Simulation summary

Task: estimate the LDA result for SnTiSSe3 (P3m1).
Answer: calculated VBM–CBM gap 0.00 eV